formula & system & functional & remark & spin density integrated over the atom's Voronoi cell [electrons] \\
\hline
zinc-blende indium phosphide & In-site Sn adjacent to a missing P atom (Sn_In–v_P), charge +1, spin 1/2, about Cs symmetry, nucleus: P with 3 In at 2.57 Å and 1 Sn at 2.61 Å, 4.83 Å from the atom with the most spin & r²SCAN on HSE06 geometries & this charge is never the stable one & 0.030 \\